Calculated properties

When the (101) face of CoFe3 in I4/mmm, #139 (top layer a half-occupied layer of Fe, then Fe, Fe and Co) is calculated with r2SCAN meta-GGA, the magnetization integrated within the sphere around each topmost Fe atom is 3.10 Bohr magnetons and the magnetization integrated within the sphere around each topmost Co atom is 1.93 Bohr magnetons.

We ran r2SCAN meta-GGA on the (111) face of FeNi2O4 in Fd-3m, #227 (top layer a half-occupied layer of Ni, then Fe) and found that its magnetization integrated within the sphere around each topmost Ni atom is 1.34 Bohr magnetons and its magnetization integrated within the sphere around each topmost Fe atom is 3.35 Bohr magnetons.

We ran r2SCAN meta-GGA on the (110) face of Co2Y3 in Pnnm, #58 (top layer Y, then Y) and found that its magnetization integrated within the sphere around each topmost Co atom is 1.08 Bohr magnetons.

We ran r2SCAN meta-GGA on the (01-12) face of IrRu2Ba3O9 in R-3m, #166 (top layer a half-occupied layer of O, then BaO) and found that its magnetization integrated within the sphere around each topmost Ru atom is 1.00 Bohr magnetons.

When the (0001) surface of alpha-Fe2O3 in R-3c (ending in Fe over 3 O) is calculated with r2SCAN+U, the magnetization integrated within the sphere around each topmost Fe atom is 3.54 Bohr magnetons.

When the (10-10) face of Ga2Rh3Ni in P-3m1, #164 (top layer a half-occupied layer of NiRh, then RhGa) is calculated with r2SCAN meta-GGA, the magnetization integrated within the sphere around each topmost Ni atom is 1.05 Bohr magnetons and the magnetization integrated within the sphere around each topmost Rh atom is 0.38 Bohr magnetons.

When the (11-3) face of IrNiLa2O6 in P21/c, #14 (top layer O, then 3 O) is calculated with r2SCAN meta-GGA, the magnetization integrated within the sphere around each topmost Ir atom is 0.45 Bohr magnetons and the magnetization integrated within the sphere around each topmost Ni atom is 1.55 Bohr magnetons.

When the (001) surface of C4H6MnO6 in P212121 (ending in H (out of H3O2) over H2O2 (out of H3O2) and MnO) is calculated with r2SCAN+U+rVV10, the magnetization integrated within the sphere around each topmost Mn atom is 4.06 Bohr magnetons.

We ran r2SCAN+U on the (01-1) face of Fe7P6O24 in P-1, #2 (top layer O (out of FeO), then a half-occupied layer of O, Fe (out of FeO) and PO2) and found that its magnetization integrated within the sphere around each topmost Fe atom is 3.38 Bohr magnetons.

When the (0001) face of ε-Fe3Ge (top layer Fe3Ge, then Fe3Ge) is calculated with r2SCAN meta-GGA, the magnetization integrated within the sphere around each topmost Fe atom is 2.89 Bohr magnetons.

We ran r2SCAN meta-GGA on the (110) surface of Ce3Ga in Pm-3m (ending in half a plane of Ce over CeGa) and found that its magnetization integrated within the sphere around each topmost Ce atom is 0.85 Bohr magnetons.

We ran r2SCAN+U on the (010) face of VTiO4 in Cm, #8 (top layer VTiO4, then VTiO4) and found that its magnetization integrated within the sphere around each topmost V atom is 0.70 Bohr magnetons.